Crystal, Symmetry, Case, Method, Remark, Result, observed
tetragonal LuOs2Si2, "I4/mmm, no. 139", -, DFT-PBEsol, -, DOS near EF (about ±0.4 eV) 0.564 states/eV per atom; isotropic shear modulus μ (Hill approximation) 84.68 GPa; modulus of elasticity (Hill average) 221.6 GPa; elastic constant C11 298.8 GPa; elastic constant C12 121.1 GPa; elastic constant C13 150.9 GPa, -
LiAg2In3O6, C2/m, -, DFT-HSE06, -, calculated Eg 2.0 eV, -
trigonal TiAsPO6F2, "P3m1, no. 156", -, rVV10, -, atomic volume 14 Å³ per atom, -
tetragonal ordered TiTaSe0.75S0.25, "I4mm, no. 107", -, vdW-DF3-opt2, -, E_form -0.8 eV atom⁻¹, -
hexagonal Hf2TiMnAl3, "P6mm, no. 183", -, DFT-r2SCAN, doubtful, atomic volume 17 Å³ per atom, -
ErAuCu4, F-43m, -1.2% biaxial strain in the (001) plane, CHGNet 0.3.0 (machine-learned potential), -, "ΔE vs. the undeformed cell 1.383 meV per atom; average in-plane normal stress (+ tensile, − compressive) -1.290 GPa", -
NbRu2Pt, P4/mmm, +2.25% shear strain between [100] and [001], DFT-PBEsol, -, lowest optical phonon frequency at Γ (imaginary shown as negative) 130.6 1/cm, -
Cs2LaBiTe4, P2/m, -, PBEsol+D3(BJ), -, atomic volume 39 Å³ per atom, -
orthorhombic PtRuCuAl3, "Pmm2, no. 25", -, DFT-PBEsol, -, E_form -0.2 eV atom⁻¹, -
trigonal Hg6SSe4Te, "P3m1, no. 156", -, PET-MAD-S 1.6 (machine-learned potential), -, isotropic shear modulus μ (Hill approximation) 13.31 GPa; modulus of elasticity (Hill average) 36.40 GPa; elastic constant C11 63.80 GPa; elastic constant C12 39.13 GPa; elastic constant C13 31.76 GPa; elastic constant C33 78.95 GPa, -
tetragonal molybdenum monoboride, -, -, DFT-r2SCAN, -, ρph(300 K) in the ab plane 12.22 uOhm cm; phonon-limited resistivity along the c axis at 300 K 16.58 uOhm cm; λep 0.402; electron mean free path at 300 K 8.388 nm, "resistivity 45 μΩ cm (α, tetragonal), resistivity 45 μΩ cm (α, 298 K)"
monoclinic ordered GaSi0.75Ge0.25Te, "Cm, no. 8", -, rVV10, doubtful: the gap is so narrow that the bands may be inverted, harmonic mean of the directional hole effective masses 0.134 m_e, -
orthorhombic TiWAl, "Cmcm, no. 63", with the lattice vectors of VWAl, r2SCAN+SOC, -, DOS near EF (about ±0.2 eV) 0.724 states/eV per atom, -
hexagonal Zr3Pt2NiGa3, "P-62m, no. 189", -, DFT-PBEsol, -, E_form -0.9 eV atom⁻¹, -
Pt2Cu3Al3, P-62m, -, EAM (force field), without LO-TO splitting, ω_max(Γ) 331 1/cm, -
tetragonal LuMgNO, "P4/mmm, no. 123", (110) plane strained biaxially by +1%, DFT-r2SCAN, -, strain component in the direction normal to (110) -0.511 %, -